Calculations on MeCHO adsorbed on Ru(0001), with a quarter layer of O in hcp hollows (2×2) (coverage 0.99 per nm², intact) with vdW-DF2 yield a shortest O(adsorbate)-Ru(surface) bond length of 2.23 Å. With PBEsol ΔSCF on r2SCAN geometries, we obtain for a Na interstitial complexed with Si-site Ge in low quartz (silicon dioxide) (charge +1, atom: Ge with 4 O at 1.73 to 1.76 Å, part of the defect) (remark: such values missed their lab check) a Ge 2p core-level binding energy shift relative to substitutional Ge on the Si site in charge state 0 of 0.94 eV.